Calculated properties

orthorhombic Ti2SiGe3 (space group C222), neutral Ge antisite on the Si site (Ge_{Si}), relative to the pure elements, supercell of 36 atoms by hybrid DFT (HSE06) (remark: doubtful: it includes the strain energy of another functional's geometry) → defect formation energy 0.14 eV
tetragonal BaAl2Sn2 (space group P4/nmm), neutral Al antisite on the Sn site (Al_{Sn}) (4-fold site), relative to the pure elements, supercell of 30 atoms by DFT (PBEsol) → defect formation energy 0.48 eV
tetragonal MgLaSn (space group I4/mmm), neutral vacant Sn site (Va_{Sn}), relative to the pure elements, supercell of 30 atoms by DFT (LDA) (remark: doubtful: it includes the strain energy of another functional's geometry) → defect formation energy 2.74 eV
Na4FeO3 (space group Cc), neutral Na vacancy (site 1 of 4), 32-atom cell, from the pure elements by DFT (PBEsol) → defect formation energy 1.23 eV
Sc4GeSe3 (space group I4/mmm), neutral Se vacancy (site 1 of 2), 32-atom cell, from the pure elements by vdW-DF-C09 (remark: doubtful: it includes the strain energy of another functional's geometry) → defect formation energy 4.39 eV
trigonal TaNb6MoC4 (space group P3m1), neutral Ta antisite on the Mo site (Ta_{Mo}), relative to the pure elements, supercell of 48 atoms by SG4 (remark: doubtful: it includes the strain energy of another functional's geometry) → defect formation energy -0.66 eV
monoclinic Ca3Pt7Zn2 (space group C2/m), neutral vacant Zn site (Va_{Zn}), relative to the pure elements, supercell of 36 atoms by r2SCAN+SOC (remark: doubtful: it includes the strain energy of another functional's geometry) → defect formation energy 1.58 eV
SrRhNiGa2 (space group I-4m2), neutral C interstitial, 25-atom cell, from the pure elements by DFT (PBEsol) → defect formation energy 2.10 eV
monoclinic Ba6SSe3Te2 (space group C2/m), neutral vacant Ba site (Va_{Ba}) (next to 2 S, 3 Se and 1 Te), relative to the pure elements, supercell of 36 atoms by r2SCAN+D3(BJ) (remark: doubtful: it includes the strain energy of another functional's geometry) → defect formation energy 7.29 eV
orthorhombic Zr4AlN2 (space group Cmcm), neutral interstitial O (O_{i}), relative to the pure elements, supercell of 28 atoms by DFT (PBEsol) (remark: doubtful: it relaxed to a cell whose proportions differ from the given one's by over 8%) → defect formation energy -3.72 eV
orthorhombic GaAl2As3 (space group Cmc21), neutral vacant As site (Va_{As}) (next to 3 Al and 1 Ga), relative to the pure elements, supercell of 72 atoms by hybrid DFT (HSE06) (remark: doubtful: it includes the strain energy of another functional's geometry) → defect formation energy 4.29 eV
Sr2Pt2GaAl (space group C2/c), neutral Al interstitial, 24-atom cell, from the pure elements by DFT (PBEsol) → defect formation energy 1.58 eV